Calculated properties

Within r2SCAN+rVV10, the polar Pca2₁ phase of ZrO2 with 12.5 cat.% Sn (stress-free, one quasi-random Zr28Sn4O64 cell) is found to have a mean Born effective charge of Sn of 4.58 e, a mean Born effective charge of Zr of 5.34 e and a mean Born effective charge of O of -2.62 e.

Within r2SCAN+rVV10, tetragonal Hf0.5Zr0.5O2:Sn (P42/nmc, Sn at 18.8% of cations) (stress-free, one quasi-random Hf13Zr13Sn6O64 cell) is found to have a mean Born effective charge of Sn of 4.39 e, a mean Born effective charge of Hf of 5.25 e, a mean Born effective charge of Zr of 5.34 e and a mean Born effective charge of O of -2.56 e.

polar orthorhombic ZrO2 containing Sn on 3.12% of cation sites and uncompensated V_O on 3.12% of O sites (stress-free, one quasi-random Zr31SnO62 cell) was studied in r2SCAN+rVV10, where its mean Born effective charge of Sn equals 2.09 e, its mean Born effective charge of Zr equals 5.41 e and its mean Born effective charge of O equals -2.74 e.

polar orthorhombic HfO2 containing Sn on 3.12% of cation sites and uncompensated V_O on 1.56% of O sites (stress-free, one quasi-random Hf31SnO63 cell) was studied in r2SCAN+rVV10, where its mean Born effective charge of Sn equals 3.45 e, its mean Born effective charge of Hf equals 5.21 e and its mean Born effective charge of O equals -2.62 e.